Computed values

Pb3Zn2SeTe4 in C2/m, +1.6% uniaxial strain along [100] / r2SCAN meta-GGA / strain energy 0.284 meV/atom / uniaxial stress (tension positive) 0.176 GPa